Calculated properties

We ran GFN1-xTB (tight binding) on rock-salt TiN (-1.5% biaxial strain in the (001) plane) (remark: without LO-TO splitting) and found that its highest-frequency Γ mode without LO–TO splitting is 323 cm-1.

When La2FeAlO6 (space group P4/mmm) is calculated with PET-OMat-S (machine-learned potential), the compression modulus is 128 GPa.